Calculated properties

Q: What does DFT-r2SCAN give for a hydroxyl's O at interstitial H (charge -1; with two electrons trapped on metals) in amorphous indium zinc oxide with an atomic In:Zn ratio of 5:1 (remark: such values missed their lab check; a learned potential made the glass; most sites may ionize in a larger cell; some sites aren't minima in HSE06; most sites include a lasting rearrangement of the glass; most sites are probably less stable than at charge +1)?
A: The average absolute ¹⁷O quadrupole coupling constant C_Q for 29 sites is 4.91 MHz, the ¹⁷O C_Q magnitude (min of 29 sites) is 1.64 MHz, the largest absolute ¹⁷O NQCC (C_Q) of 29 oxygen sites is 6.83 MHz, the standard deviation (1σ) of the magnitude of the ¹⁷O quadrupolar coupling constant C_Q over 29 sites is 1.33 MHz, the average absolute ¹⁷O quadrupole coupling constant C_Q for the 7 sites where O is bonded to 2 In and 1 Zn is 4.32 MHz and the mean absolute value of C_Q(O-17) over the 12 sites bonded to 3 In is 4.92 MHz.

Q: What does DFT-r2SCAN give for a hydroxyl's O at an O vacancy holding two H (charge +2) in amorphous In-Ga-Zn oxide (In:Ga:Zn = 2:1:3) (remark: such values missed their lab check; a learned potential made the glass; some sites include a lasting rearrangement of the glass)?
A: The average absolute ¹⁷O quadrupole coupling constant C_Q for 7 sites is 4.94 MHz, the ¹⁷O C_Q magnitude (min of 7 sites) is 3.62 MHz, the largest absolute ¹⁷O NQCC (C_Q) of 7 oxygen sites is 7.15 MHz and the standard deviation (1σ) of the magnitude of the ¹⁷O quadrupolar coupling constant C_Q over 7 sites is 1.42 MHz.

Q: What does LAK on r2SCAN geometries give for a hydroxyl's O at interstitial H (charge -1; with two electrons trapped on metals) in amorphous gallium zinc oxide with an atomic Ga:Zn ratio of 1:5 (remark: such values missed their lab check; a learned potential made the glass; some sites may ionize in a larger cell; most sites include a lasting rearrangement of the glass; most sites are probably less stable than at charge +1)?
A: The average absolute ¹⁷O quadrupole coupling constant C_Q for 30 sites is 5.55 MHz, the ¹⁷O C_Q magnitude (min of 30 sites) is 2.81 MHz, the largest absolute ¹⁷O NQCC (C_Q) of 30 oxygen sites is 7.58 MHz, the standard deviation (1σ) of the magnitude of the ¹⁷O quadrupolar coupling constant C_Q over 30 sites is 1.12 MHz, the average absolute ¹⁷O quadrupole coupling constant C_Q for the 5 sites where O is bonded to 1 Ga and 1 Zn is 6.11 MHz and the average absolute ¹⁷O quadrupole coupling constant C_Q for the 3 sites where O is bonded to 1 Ga and 2 Zn is 5.61 MHz.

Q: What does LAK on r2SCAN geometries give for a hydroxyl's O at an O vacancy holding two H (charge +2) in Ga2O3 in the amorphous phase (remark: such values missed their lab check; a learned potential made the glass)?
A: The average absolute ¹⁷O quadrupole coupling constant C_Q for 8 sites is 5.97 MHz, the ¹⁷O C_Q magnitude (min of 8 sites) is 4.58 MHz, the largest absolute ¹⁷O NQCC (C_Q) of 8 oxygen sites is 7.72 MHz and the standard deviation (1σ) of the magnitude of the ¹⁷O quadrupolar coupling constant C_Q over 8 sites is 1.18 MHz.

Q: What does HSE06 on r2SCAN geometries give for a hydroxyl's O at interstitial H (charge +1) in amorphous indium zinc oxide with an atomic In:Zn ratio of 1:3 (remark: such values missed their lab check; a learned potential made the glass; some sites include a lasting rearrangement of the glass)?
A: The average absolute ¹⁷O quadrupole coupling constant C_Q for the 8 sites where O is bonded to 1 In and 2 Zn is 5.06 MHz and the mean absolute value of C_Q(O-17) over the 12 sites bonded to 3 Zn is 4.66 MHz.

Q: What does LAK on r2SCAN geometries give for a hydroxyl's O at interstitial H (charge +1) in amorphous In-Ga-Zn oxide (In:Ga:Zn = 2:1:1) (remark: such values missed their lab check; a learned potential made the glass; some sites aren't minima in HSE06; some sites include a lasting rearrangement of the glass)?
A: The average absolute ¹⁷O quadrupole coupling constant C_Q for 33 sites is 5.51 MHz, the ¹⁷O C_Q magnitude (min of 33 sites) is 3.23 MHz, the largest absolute ¹⁷O NQCC (C_Q) of 33 oxygen sites is 7.32 MHz, the standard deviation (1σ) of the magnitude of the ¹⁷O quadrupolar coupling constant C_Q over 33 sites is 1.03 MHz, the average absolute ¹⁷O quadrupole coupling constant C_Q for the 7 sites where O is bonded to 2 In and 1 Zn is 5.36 MHz and the mean absolute value of C_Q(O-17) over the 8 sites bonded to 3 In is 5.95 MHz.